Simulation summary

| crystal | system | theory | remark | distance from the attacked Hf to the leaving O [Å] | distance from the attacked Hf to the molecule's O [Å] | distance from the molecule's O to the transferred H [Å] | distance from the leaving O to the transferred H [Å] |
|---|---|---|---|---|---|---|---|
| a-HfO2 | reaction Hf-O + CH3OH → Hf-OCH3 + H-O of one molecule with one Hf-O bond, at one 1.92 Å bond picked for a low transition state, with the attacked Hf bonded to 7 O, and the leaving O to 2 Hf at an angle of 113° to the bond, in the product | r²SCAN+rVV10 | a learned potential made the glass; other bonds change too; the molecule falls apart with no barrier; the attacked bond doesn't fully break | 2.07 | 2.18 | 2.11 | 0.97 |